DFT results

## Be3Hg2Se3Te2 (space group Cm, No. 8)
evGW0@r2SCAN results
calculated direct band gap: 1.435 eV

## LaSi2Sr (space group Cmcm, No. 63)
DFT (PBEsol) results
formation energy: -0.7 eV per atom

## AlAu2InS2Se2 (space group C2, No. 5)
hybrid DFT (HSE06) results
lowest Γ-point phonon frequency excluding acoustic modes (imaginary reported as negative): 29.73 1/cm

## HfO10Ta2W (space group P4, No. 75), fixed HfV2WO10 cell
PET-OMat-S (machine-learned potential) results
remark: without LO-TO splitting
highest-frequency Γ mode without LO–TO splitting: 998 1/cm

## SnTi3 (space group Pm-3m, No. 221), uniaxial [111] strain of -0.5%
hybrid DFT (HSE06) results
lowest Γ-point phonon frequency excluding acoustic modes (imaginary reported as negative): 126.2 1/cm

## Al3GaO4 (space group P1)
SCAN+rVV10 results
average volume per atom: 15 Å^3/atom

## Al2Se4Te (space group I4/m, No. 87)
PBEsol+D3(BJ) results
remark: without LO-TO splitting
highest-frequency Γ mode without LO–TO splitting: 411 1/cm

## InAl2BP4 (space group R3m), at 4 GPa
DFT (PBEsol) results
remark: doubtful: the gap is so narrow that the bands may be crossed or inverted
calculated direct band gap: 0.153 eV